DFT results

zinc diphosphide (001) grown on tantalum oxynitride (100); r²SCAN+rVV10 with HSE06 band edges; valence offset (film less substrate): 1.82 eV; conduction offset (film less substrate): 0.871 eV
t-ZrO2 (001) grown on ruthenium disulfide (100); r²SCAN+rVV10 with HSE06 band edges; valence offset (film less substrate): -2.26 eV; conduction offset (film less substrate): 1.68 eV
P4/mbm KAlF4(001) on P63/mmc InSe(0001); r²SCAN+rVV10 with HSE06 band edges; valence offset (film less substrate): -2.02 eV; conduction offset (film less substrate): 6.56 eV
I4/mmm Ba2SnO4(001) on F-43m NbFeSb(110), fit 2; r²SCAN+rVV10 with HSE06 band edges; valence offset (film less substrate): -3.62 eV; conduction offset (film less substrate): -0.454 eV
cuprous oxide (110) grown on silicon carbide (110) [F-43m]; r²SCAN+rVV10 with HSE06 band edges; valence offset (film less substrate): 0.665 eV; conduction offset (film less substrate): 0.393 eV
Ba3Nb2O8 (01-12) grown on barium orthostannate (001); r²SCAN+rVV10 with HSE06 band edges; valence offset (film less substrate): -1.77 eV; conduction offset (film less substrate): 0.00174 eV
R-3c Ga2O3(0001) on R-3m Bi2Te3(0001); r²SCAN+rVV10 with HSE06 band edges; valence offset (film less substrate): -2.07 eV; conduction offset (film less substrate): 2.30 eV
I-42d MgGeAs2(110) on F-43m GaAs(110); r²SCAN+rVV10 with HSE06 band edges; valence offset (film less substrate): -0.330 eV; conduction offset (film less substrate): -0.123 eV
cubic boron nitride (110) grown on cubic gallium nitride (110); r²SCAN+rVV10 with HSE06 band edges; valence offset (film less substrate): 0.681 eV; conduction offset (film less substrate): 3.47 eV
magnesium aluminate (110) grown on boron phosphide (110); r²SCAN+rVV10 with HSE06 band edges; valence offset (film less substrate): -3.37 eV; conduction offset (film less substrate): 1.95 eV
Sr2ZnN2 (110) grown on potassium iodide (110); r²SCAN+rVV10 with HSE06 band edges; valence offset (film less substrate): 2.26 eV; conduction offset (film less substrate): -0.832 eV
zinc telluride (110) grown on lanthanum zirconate (110); r²SCAN+rVV10 with HSE06 band edges; valence offset (film less substrate): 2.58 eV; conduction offset (film less substrate): -0.932 eV
P42/nmc HfO2(001) on I4/mmm Ca2ZnN2(001); r²SCAN+rVV10 with HSE06 band edges; valence offset (film less substrate): -5.35 eV; conduction offset (film less substrate): -0.646 eV
aluminum arsenide (110) grown on cubic cadmium sulfide (110); r²SCAN+rVV10 with HSE06 band edges; valence offset (film less substrate): 0.916 eV; conduction offset (film less substrate): 0.786 eV
zinc fluoride (110) grown on magnesium fluoride (110); r²SCAN+rVV10 with HSE06 band edges; valence offset (film less substrate): 0.810 eV; conduction offset (film less substrate): -2.67 eV
Pm-3m SrTiO3(110) on Cmc21 ZrGeTe4(010); r²SCAN+rVV10 with HSE06 band edges; valence offset (film less substrate): -2.20 eV; conduction offset (film less substrate): 0.499 eV